compound & space group & functional & energy of formation [eV per atom] \\
\hline
Cs2UBr6Cl & R-3 & r²SCAN+U & -1.69 \\
CN3SO2F3 & #14 & r²SCAN+rVV10 & -0.77 \\
Sr2InSbO6 & #12 & r²SCAN & -2.42 \\
Ba2AlMoO6 & C2/m & r²SCAN+U & -2.89 \\
HfMoSn & #107 & r²SCAN & -0.18 \\
Ti6SnBi2 & #189 & r²SCAN & -0.20 \\
BaLaAg5Al5 & #47 & r²SCAN & -0.31 \\
AgAu2Zn4 & #166 & r²SCAN & -0.17 \\